At the r2SCAN+rVV10//rev-vdW-DF2 level, the reaction Ni(dmap)2* → Ni(CH3N(CH3)CH2C(CH3)O)(dmap)* + H* on Al/Ni-terminated NiAl(110) precovered with 4.9 Al(CH3) per nm² (1.64 nm² cell, dmap: 1-dimethylamino-2-propoxide) (remark: this method puts whole depositions too far uphill; the layer rearranges into a higher form than its reference, and a lower one may exist; an adsorbed state may be short-lived; close to its periodic image, so may depend on the cell's size) shows a reaction energy (each species adsorbed separately) of 0.30 eV.
According to rev-vdW-DF2, the reaction Al(CH3)3I* + Cu* → Al(CH3)2I* + Cu(CH3)* on Cu(111) (remark: this method puts whole depositions too far uphill; an adsorbate has partly split) has a reaction energy (each species adsorbed separately) of -0.50 eV.
According to ωB97M-V//r2SCAN+rVV10, the etch step *Ga + *AsH + HF(g) + NH3(g) → *Ga-F + *AsH-H + NH3(g) (HF splitting its H-F bond over Ga and AsH, with NH3 as the proton's relay) on GaAs(110) with one OH on each top Ga and one H on each top As (1.35 nm² cell) (remark: not checked against measurements; an adsorbed atom ends beneath the surface; the surface is metastable, as it has a lower form) has a reaction energy (from the separated reactants to the separated products, at the best site found) of -0.14 eV.
At the rev-vdW-DF2 level, the reaction Rh(hfac)* + O* → Rh* + CF3C(O)2CHC(CF3)O* on Rh(100) (hfac: hexafluoroacetylacetonate) (remark: this method puts whole depositions too far uphill; a bond is so stretched that an adsorbate may be little more than its pieces) shows a reaction energy (each species adsorbed separately) of 0.61 eV.
At the r2SCAN+rVV10//rev-vdW-DF2 level, loss of a C atom from CCCC* to the Al/Ru-terminated RuAl(110) surface, leaving CCC* + C* (remark: not checked against measurements; the slab's lower magnetic state isn't used) shows a reaction energy (each species adsorbed separately) of -0.18 eV.
At the optB88-vdW//rev-vdW-DF2 level, the reaction SiH3Cl* → SiH3* + Cl* on Si-terminated Mo3Si(110) precovered with 3.0 CO per nm² (1.35 nm² cell) (remark: not checked against measurements) shows a reaction energy (each species adsorbed separately) of 0.06 eV.
At the HSE06-D3(BJ)//r2SCAN+rVV10 level, the reaction O-GaEt2* → O-Ga(CH2CH2)* + C2H6 (hydrogen transfer between ligands; following O-H* + GaEt3 → O-GaEt2* + C2H6; the grafted Ga is bonded to one O and one OH of the surface) on α-cristobalite SiO2(101) with 4.9 single silanols per nm² (1.63 nm² cell) (remark: not checked against measurements) shows a reaction energy (to the separated products) of 2.39 eV.
According to optB88-vdW//rev-vdW-DF2, adsorbed CH2CCHNH → adsorbed CH2CCHN + adsorbed H on θ-CuAl2(101) with Al/Cu termination (remark: not checked against measurements; the surface itself rearranges) has a reaction energy (each species adsorbed separately) of 0.29 eV.
At the r2SCAN+rVV10//rev-vdW-DF2 level, Ir(CH2CHCH2)2(a) → Ir(CH2CHCH2)(CH2CHCH)(a) + H(a) on the Ir(100) facet (remark: this method puts whole depositions too far uphill) shows a reaction energy (each species adsorbed separately) of -0.50 eV.
According to optB88-vdW//rev-vdW-DF2, SiCl3F(ads) → SiCl3(ads) + F(ads) on C54-TiSi2(131) (Si/Ti termination, a < b < c) (remark: not checked against measurements) has a reaction energy (each species adsorbed separately) of -2.03 eV.
According to optB88-vdW//rev-vdW-DF2, bond cleavage in adsorbed SiClN(C(CH3)(NCH(CH3)2))(CH(CH3)2) yielding the adsorbates SiN(C(CH3)(NCH(CH3)2))(CH(CH3)2) and Cl on CoSi2(110) with mixed Co/Si termination (remark: not checked against measurements) has a reaction energy (each species adsorbed separately) of -0.42 eV.
According to HSE06-D3(BJ)//r2SCAN+rVV10, the reaction OH* + N2H4 → NHNH2* + H2O (surface group's replacement) on hydroxylated rutile SnO2(110) with 4.7 terminal and 4.7 bridging OH groups per nm² (1.29 nm² cell) (remark: not checked against measurements; other bonds change too; sensitive to the slab's thickness) has a reaction energy (from the separated reactants to the separated products) of -0.31 eV and a desorption energy of the gaseous product of -0.05 eV.
At the rev-vdW-DF2 level, the reaction Ta((CH3)3CN)(N(CH3)2)3(NH3)* → Ta((CH3)3CN)(HN(CH3)2)(N(CH3)2)2(NH2)* on N-terminated ε-TaN(10-11) (remark: this method puts whole depositions too far uphill; a pose with a barely broken bond is lower) shows a reaction energy (each species adsorbed separately) of -0.65 eV.
At the rev-vdW-DF2 on r2SCAN+rVV10 geometries level, the reaction Zr-O + NH3 → Zr-NH2 + H-O of one molecule with one Zr-O bond in vitreous ZrSiO4 (at one 2.19 Å bond picked as typical, with the attacked Zr bonded to 7 O, and the leaving O to 1 Si and 2 Zr at angles of 102° and 105° to the bond) (remark: the same calculation in r2SCAN+rVV10 missed its lab check on reaction energies; a learned potential made the glass; other bonds change too; the search is unsure in glasses with a metal; includes a lasting rearrangement of the glass) shows a reaction energy (from the free gas and the empty glass, negative if favourable) of 0.62 eV.
At the optB88-vdW//rev-vdW-DF2 level, Ti(cyclo[CCHCHCHCH])Cl3* → TiCl3* + cyclo[CCHCHCHCH]* on the Si/Ti-terminated Ti5Si3(0001) surface (remark: this method puts whole depositions too far uphill; a bond is so stretched that an adsorbate may be little more than its pieces; the program warned about an electronic state) shows a reaction energy (each species adsorbed separately) of -0.46 eV.
At the RPBE//r2SCAN+rVV10 level, the etch step (*N)3Si(NH2) + HF(g) + HF(g) → (*N)3SiF + HF(g) + NH3(g) (HF replacing NH2, with a second HF as the proton's relay) on β-Si3N4(10-10) (NH2: 4.5 nm⁻², NH: 4.5 nm⁻²) (1.32 nm² cell) (remark: not checked against measurements) shows a reaction energy (from the separated reactants to the separated products) of -1.20 eV, a reaction energy (from the separated reactants to the adsorbed products, before desorption) of -1.40 eV and a desorption energy of both gaseous products of 0.20 eV.
At the r2SCAN+rVV10//rev-vdW-DF2 level, the reaction H2* → 2 H* on Cl-precovered (6.9 nm⁻²), Al/Rh-terminated RhAl(110) (1.01 nm² cell) (remark: not checked against measurements) shows a reaction energy (each species adsorbed separately) of -0.54 eV.
According to PBE0-D3(BJ) on r2SCAN+rVV10 geometries, the reaction Se-Se + H2S → Se-SH + H-Se of one molecule with one Se-Se bond in vitreous GeSe2 (lowest found in a search over such bonds) (remark: the same calculation in r2SCAN+rVV10 missed its lab check on reaction energies; a learned potential made the glass) has a reaction energy (from the free gas and the empty glass, negative if favourable) of -0.20 eV.
At the optB88-vdW//rev-vdW-DF2 level, the reaction Ni(dmap)2* + H* → Ni(dmap)* + Hdmap* on Ni/Si-terminated NiSi(010) (axes b < a < c) (Hdmap: 1-dimethylamino-2-propanol, dmap: 1-dimethylamino-2-propoxide) (remark: this method puts whole depositions too far uphill) shows a reaction energy (each species adsorbed separately) of -0.67 eV.
At the optB88-vdW//rev-vdW-DF2 level, the elementary step *CH3CHC → *CH2CHC + *H over Sc/Si-terminated ScSi(010) (lattice parameters ordered c < a < b) (remark: not checked against measurements) shows a reaction energy (each species adsorbed separately) of -0.05 eV.
At the rev-vdW-DF2 level, *Al(C2H5)2F → *Al(C2H5)F + *C2H5 on the Al-terminated (10-11) facet of Ni2Al3 (remark: this method puts whole depositions too far uphill) shows a reaction energy (each species adsorbed separately) of -0.29 eV.
At the rev-vdW-DF2//r2SCAN+rVV10 level, the etch step *OH + *OH → *O + H2O(g) (H2O forming from OH and a neighbouring OH; once the site has reacted with 2 HBr) on bare bixbyite In2O3(111) (1.78 nm² cell) (remark: not checked against measurements; other bonds change too; the initial surface may have a lower form) shows a reaction energy (to the separated products, at the best site found) of 2.00 eV.
According to rev-vdW-DF2//r2SCAN+rVV10, the reaction Cl* + H* → HCl(g) (recombinative desorption) at the two atoms of one dimer (Ge-Cl and Ge-H) on otherwise clean Si(001)-2×1, with its top three layers of Ge (2.36 nm² cell) (remark: not checked against measurements) has a reaction energy (to the adsorbed products, before desorption) of 1.30 eV and a desorption energy of the gaseous product of 0.25 eV.
According to r2SCAN+rVV10//rev-vdW-DF2, AlH3F(ads) → AlH3(ads) + F(ads) on Al-terminated D023-ZrAl3(110) (remark: this method puts whole depositions too far uphill) has a reaction energy (each species adsorbed separately) of -0.26 eV.